Computed values

Task: estimate the r2SCAN+rVV10 result for the band of the symmetric C-H stretch of CH3 bonded to N (4 modes per cell) at the reacting site after the step O-SiMe3* + SiH(NMe2)3 → O-SiH(NMe2)2* + SiMe3(NMe2) (earlier: SiMe3(NMe2) binds at O-H and loses NMe2 as HNMe2) on α-cristobalite SiO$_{2}$(101) surface with 4.9 single silanol groups per nm² (cell covering 1.6 square nanometres) (remark: the product may have lower forms).
Answer: mean bond length ⟨r⟩ of the stretching bonds 1.098 Å and bond-projected interatomic force constant in Cartesian coordinates 28.3 eV/Å²